Computed values

At the r2SCAN level, grain boundary diffusion of Zr along the Σ5 (210)[001] symmetric tilt grain boundary in fcc Cu (remark: this method missed its lab check) shows a migration energy of the Zr–vacancy pair on Cu sites along [001] of 1.67 eV and an Em^[12̄0] (Zr interstitial/interstitialcy) of 1.51 eV.